Computed values

When Gd2RuO5 in Pnma (double counting: following, bands: pbesol, kelvin: 600) is calculated with PBEsol+DMFT at 600 K, the DMFT fractional weight of one magnetic ion species in the states at the poorer gap edge is 0.00 %.

We ran PBEsol+DMFT at 600 K on V2SiO4 in Fddd and found that its DMFT fractional weight of one magnetic ion species in the states at the poorer gap edge is 87 %.

We ran PBEsol+DMFT at 600 K on KMnO2 in Cmcm (double counting: following, bands: pbesol, kelvin: 600) and found that its DMFT fractional weight of one magnetic ion species in the states at the poorer gap edge is 59 %.

We ran PBEsol+DMFT at 600 K on CaYTi2O6 in Pc and found that its DMFT fractional weight of one magnetic ion species in the states at the poorer gap edge is 56 %.